DFT results

Crystal  Symmetry  System  Functional  Result
Zr<sub>3</sub>In<sub>2</sub>Ga  #123  -  r²SCAN+SOC  cell volume per atom 21 A^3/atom
LuAlTa<sub>2</sub>O<sub>8</sub>  #65  -  WC  effective mass of electrons 1.20 mₑ
K4SSe  R-3m  -  DFT (PBEsol)  effective mass of electrons 0.33 mₑ
Cu<sub>5</sub>Ga  #65  -  DFT (LDA)  density of states N(E) averaged over approximately E<sub>F</sub> ± 0.2 eV 0.320 states/eV per atom
beta-tin  #141  +2.4% biaxial strain in the (100) plane, other dimensions held  HSEsol  density of states N(E) averaged over approximately E<sub>F</sub> ± 0.2 eV 0.440 states/eV per atom; average v<sub>F</sub> 13.74 10⁵ m/s
SnMoS<sub>4</sub>  #8  +1.5% biaxial strain in the (100) plane  rVV10  cell volume per atom 22 A^3/atom
ZnPdCuSn  I-4m2  -  rev-vdW-DF2  cell volume per atom 16 A^3/atom
Al<sub>3</sub>AsSb<sub>2</sub>  #115  -  DFT (r2SCAN)  calculated min. direct gap 1.132 eV